## layered LiNbO2, -1% uniaxial strain along [11-20]
r²SCAN results
theoretical energy band gap: 1.78 eV